Simulation summary

orthorhombic TiW2 [Fmmm] by GGA-PBEsol -> formation energy -0.03 eV per atom
β-GaS, point defect Ga_{i} (q = 0), calculated in a cell of 32 atoms by r2SCAN+D3(BJ) -> calculated largest energy gap near the Fermi level 1.337 eV, calculated gap between the highest occupied and lowest unoccupied levels 0.000 eV [expt.: undoped GaS (P63/mmc): band gap = 2.5 eV]
cubic LuSc3Au4Sn4 [P-43m] by r2SCAN+rVV10 (remark: doubtful: the gap is so narrow that the bands may be inverted) -> conduction-band effective mass 0.58 m_0
orthorhombic ZrTiN2 [Pmmn], point defect V_{N} (q = 0) (next to 4 Ti and 2 Zr), 32-atom supercell, referenced to the pure elements by GGA-PBEsol -> energy of formation 3.13 eV
(010)-oriented orthorhombic ZrP2 surface [Pnma], 7.0 Å thick by SevenNet-l3i5 (machine-learned potential) -> E_surf 1.24 J/m^2
In6AsP2Sb3 [P31m], (10-10) surface, 6.7 Å film by r2SCAN+D4 (remark: doubtful: it includes the strain energy of another functional's geometry) -> E_surf 0.53 J/m^2
rhombohedral TiAlO3 [R-3], point defect Pb_{Ti}, 1 of 8 replaced by SevenNet-0 (machine-learned potential) -> substitutional energy 4.80 eV
(110)-oriented tetragonal Li2GaPTe surface [P4/mmm], 5.1 Å thick by GGA-PBE -> E_surf 0.28 J/m^2
c-boron nitride, substitutional Zn impurity at the B site, 12.5% Zn substitution by GGA-PBE (remark: doubtful) -> total spin moment per cell 0.418 μ_B, maximum site-projected spin moment 0.058 μ_B
rhombohedral AlInGa2O6 [R3] by mBJ (remark: doubtful) -> hole effective mass mh* harmonically averaged over directions 1.991 m_0
(010)-oriented orthorhombic SnSiO4 surface [Cmmm], 13.0 Å thick by GGA-PBEsol -> CBM depth below vacuum 5.90 eV
PdSeS [P21/c], (001) surface, 8.4 Å film by GGA-PBEsol -> work function φ 4.90 eV
(11-20)-oriented trigonal SiC surface [P3m1], 9.3 Å thick by PET-OMat-S (machine-learned potential) -> E_surf 2.67 J/m^2 [expt.: SiC (hexagonal, P63mc): mean surface energy = 3 J/m²]
Sn2Pt2S4TeSe3, freestanding sheet by GGA-PBEsol -> formation energy -0.35 eV per atom
Mo4AlCrN6 [R3] by GGA-PBEsol (remark: doubtful: the cell and its end members may not have kept one structure) -> ΔH_mix relative to Mo2CrN3 (R32) and Mo2AlN3 (R32) -6.470 meV/atom
(110)-oriented fcc Ti surface, 22.9 Å thick by GGA-PBE (remark: doubtful: it includes the strain energy of another functional's geometry) -> E_surf 2.06 J/m^2 [expt.: Ti (phase not stated): mean surface energy = 1.7 J/m² (high temperature, printed temperature unit doubtful)]